First-principles data

BaCo2F6 in P-31m, (11-20)-oriented surface, 8.0-Å-thick slab | r2SCAN+rVV10 | largest single-site spin moment (m_max) 2.693 μB
CsRbC2 in Pnma, neutral Cs-on-Rb antisite, 32-atom cell, from the pure elements | r2SCAN+D3(BJ)-ATM (remark: doubtful: it includes the strain energy of another functional's geometry) | formation energy E_f 0.08 eV
ordered Sn0.5Ge0.5Se0.5Te0.5 in R3m | HSE06@PBE | theoretical band gap Eg 0.63 eV
Pb3O4 in Pbam, P dopant on an O site (3-fold site), 1 in every 16 substituted | MS1 (remark: doubtful: the moment doesn't fit the electron count, so bands are partly filled on this k-mesh) | total spin magnetic moment of the cell 0.874 μB | largest single-site spin moment (m_max) 0.187 μB